We ran ωB97M-V//ωB97X-D3(BJ) on gaseous VCl2(NEt2) (name: dichloro(diethylamido)vanadium) (remark: not checked against measurements; a structure keeps a stray imaginary mode) and found that its adiabatic ionization energy is 8.01 eV.